DFT results

## NbIrSi (Pnma), on the lattice of ZrIrSi
r2SCAN results
average nearest-neighbor distance: 2.559 Å
mean Nb-site bond distance (CN = 16): 3.080 Å

## In2S3 (R-3c, #167), [11-20]–[1-100] shear strain: +1.8%
HSE06 results
average nearest-neighbor distance: 2.553 Å
shortest center-to-vertex distance in the S coordination polyhedron: 2.547 Å
maximum distance from S to its first-shell neighbors: 2.725 Å